Calculations on the Nb–Ca complex (NbHf–CaHf) in m-HfO$_{2}$ (charge 0, spin 1/2, about C1 symmetry, nucleus: O with 3 Hf at 2.04 to 2.19 Å, 2.79 Å from the atom with the most spin) with HSE06 (remark: this charge is never the stable one) yield a ¹⁷O HFC principal value A$_{ii}$ (lowest in magnitude) of -0.74 MHz, a ¹⁷O A-tensor eigenvalue of intermediate magnitude of -1.15 MHz, an oxygen-17 hyperfine interaction tensor eigenvalue farthest from zero of -21.5 MHz and a core-polarisation term of the isotropic ¹⁷O HFCC of 5.66 MHz. With DD-r2SCAN, we obtain for N on O's site in θ-Al2O3 in C2/m (on the O site with 3 Al neighbours at a mean 1.79 Å, net spin 1 μB at charge 0 and 0 μB at charge -1, in a metastable form at charge -1) (remark: such values missed their lab check) a ΔE$_{rel}$ at q = 0, initial geometry q = -1 of 1.38 eV, a Huang–Rhys S of the final charge state 0 after a vertical transition at the geometry of charge state -1 of 19, an effective vibrational quantum ħΩ at charge 0 along the generalized coordinate Q between charge states 0 and -1 of 67 meV, a ΔE$_{rel}$ at q = -1, initial geometry q = 0 of 1.40 eV, a Huang–Rhys S of the final charge state -1 after a vertical transition at the geometry of charge state 0 of 18 and an effective vibrational quantum ħΩ at charge -1 along the generalized coordinate Q between charge states 0 and -1 of 71 meV. Calculations on the etch step (*Si)2(*SiH)Si• + HBr(g) → (*Si)2(*SiH)SiBr + H(g) (the dangling bond taking Br from HBr) on (2×1)-reconstructed Si(100) surface with each dimer atom capped by a single H (in-plane cell area of 1.18 nm²) with transition-state theory on RPBE//r2SCAN+rVV10 (remark: r2SCAN+rVV10 missed its lab check on barriers; semilocal DFT tends to lower or remove radicals' barriers) yield a log10 reaction rate (s⁻¹ per free site, from gas, 1 Torr, 25 °C) of -4.8, a log10 reaction rate (s⁻¹ per free site, from gas, 1 Torr, 250 °C) of -1.0, a log10 reaction rate (s⁻¹ per free site, from gas, 1 Torr, 600 °C) of 1.3 and a log10 of the rate constant in s⁻¹ for passage from the adsorbed state through the TS at 25 °C of 3.3. With optB88-vdW//rev-vdW-DF2, we obtain for cyclo[C(O)CHCHCHCHCH]_ad → CHCHCHCHCHCO_ad on the (100) surface of Rh (remark: not checked against measurements) a surface reaction energy ΔE, each adsorbate in its own cell of 0.35 eV. With r2SCAN on r2SCAN+rVV10 geometries, we obtain for an O atom (in C4H12NO3Si; bonded to 2 O) of the adsorbed product of the step O-SiMe2(NMe2)* + O3 → O-SiMe(NMe2)(OOOMe)* (earlier: SiMe2(NMe2)2 binds at O-H and loses NMe2 as HNMe2) on α-cristobalite SiO$_{2}$(101) slab with single (Q3) silanols at a coverage of 4.9 nm⁻² (coverage = 0.61/nm2) (remark: the product may have lower forms; less sure, as electrons probably drifted into a level that the hole pulls down) a Bader charge on O in the core-hole state, including the charge of the hole of 0.00 e and an increase in the adsorbate's Bader electron population with the core hole (an overestimate of the charge transfer) of 0.10. With r2SCAN+rVV10, we obtain for Cl-substituted hexagonal La$_{2}$O$_{3}$(0001), initially bare, with 3.3 O per nm² each swapped for 2 Cl (cell area 1.20 nm²) (remark: a rebuilt layer, which a real surface needn't reach) an E$_{VBM}$ − E$_{vac}$ for the upper half of the slab of -7.46 eV and a LUMO level of the upper half of the slab relative to vacuum of -3.72 eV. Calculations on an N atom (in C8H24N4Ta; bonded to 2 C and Ta; one of 2 alike) of the adsorbed product of the step Ta(NMe2)5 → Ta(NMe2)4* + NMe2* on adsorbate-free Ir(111) (coverage = 0.98/nm2) with r2SCAN ΔSCF on r2SCAN+rVV10 geometries (remark: not checked against measurements; the product may have lower forms; a charge-transfer final state, so the main line may lie higher) yield a core-level N 1s binding-energy shift (relative to N bonded to 2 C and Ta in gaseous Ta(NMe2)5, a mean over 5 such atoms, after adding the adsorbate-free surface's work function) of 0.57 eV and a final-state (screening) part of the N 1s shift (relative to N bonded to 2 C and Ta in gaseous Ta(NMe2)5, a mean over 5 such atoms, after adding the adsorbate-free surface's work function) of -1.79 eV. Calculations on Hf on Si's site near the interface of orthorhombic Hf0.5Zr0.5O2(100) on amorphous SiO2 (2.1 Å into the amorphous SiO2 from interface 2, at a site bonded to 4 O) with HSE06 (remark: one site in one model; its depth differs with its charge) yield a M$_{tot}$ (spin) for charge state +4 of 2 Bohr magnetons, a nearest-neighbour distance of the Hf atom (Hf–O), q = +4 of 1.912 Å, a net atomic charge on the Hf atom from IAO population analysis, charge state +4 of 1.69 e and a largest Hirshfeld atomic magnetic moment, on O, in charge state +4 of 1.00 Bohr magnetons. Calculations on interstitial C in 3C-SiC in F-43m (3C polytype, charge +2, D2d symmetry, local vibrational mode: the 2nd highest of 2, an asymmetric Si-C-Si stretch, degenerate, in a phonon gap) with RPBE at r2SCAN's lattice (remark: its lab check passed, but had no case like this) yield a harmonic frequency of 708 1/cm. With transition-state theory on rev-vdW-DF2 on r2SCAN+rVV10 geometries, we obtain for one NO molecule in non-crystalline TiSi$_{2}$O$_{6}$ (remark: not checked against measurements; a learned potential made the glass; the search can miss sites where the gas takes an electron or reacts; uncertain by an order of magnitude or more; a real film may be far more permeable; in some cells the top is approximate, as no saddle converged) a decadic logarithm of the gas permeability coefficient in mol/(m s Pa), low-concentration limit, 200 °C, median of 5 model cells of -25.2, a decadic logarithm of the gas permeability coefficient in mol/(m s Pa), low-concentration limit, 400 °C, median of 5 model cells of -22.3 and a decadic logarithm of the gas permeability coefficient in mol/(m s Pa), low-concentration limit, 900 °C, median of 5 model cells of -19.3. With rev-vdW-DF2, we obtain for the reaction HI* → H* + I* on Mo(110) precovered with 1.7 PhEt per nm² (1.75 nm² cell, PhEt: ethylbenzene) (remark: not checked against measurements; the search may have missed a lower arrangement of the layer) a surface reaction energy ΔE, each adsorbate in its own cell of -2.53 eV. With r2SCAN, we obtain for a B-on-N antisite defect (BN) in h-BN (spin-polarized, total moment 1 μB at charge state +1 and 0 μB at charge state 0) (remark: this method missed its lab check) a (+1/0) charge transition level above the VBM of 0.26 eV and a (+1/0) charge transition level below the CBM of 4.52 eV.